Computed values

optB88-vdW//rev-vdW-DF2 predicts that the dissociation of adsorbed AlF2I into adsorbed AlF2 and I on the Al/Ni-terminated NiAl(110) surface (remark: this method puts whole depositions too far uphill; a bond is so stretched that an adsorbate may be little more than its pieces) has a reaction energy with each species adsorbed separately of -0.06 eV.
r2SCAN predicts that the Σ11 (113)[1-10] symmetric tilt grain boundary in CsCl-type IrAl (remark: not checked against measurements) has a separation work of 3.75 J/m2.
LC-ωPBE-D3(BJ)/SMD//B3LYP-D4 predicts that NH2O⁻-mediated Si–N bond breaking in the Si(NHSiH3)2(OH)-NHSiH3 cluster model of silicon nitride in water (associative pathway, 3 additional explicit waters, etchant concentration 1 mol/L) (remark: this method missed its lab check; the change with temperature is unreliable; ωB97M-V's Si-N barriers are far below those from measured etch rates) has a log10 of the per-bond transition state theory rate in s⁻¹ at 80 °C in 1 M etchant of 4.1.
scalar-relativistic r2SCAN predicts that a pair of neutral Ga and Nb atoms in vacuum (μ < 0 if Nb is δ−, lowest-energy electronic solution found) has a dipole moment function μ(R) at R = 1.3 Å of 4.67 D, a dipole moment function μ(R) at R = 1.4 Å of 4.42 D, a dipole moment function μ(R) at R = 1.5 Å of 3.04 D, a dipole moment function μ(R) at R = 1.6 Å of 3.02 D, a dipole moment function μ(R) at R = 1.8 Å of 2.73 D and a dipole moment function μ(R) at R = 2 Å of 1.01 D.